Compound; Space group; Method; Calculated bandgap [eV]
monoclinic Li4CrMoO6; C2; HSE06 hybrid DFT; 2.03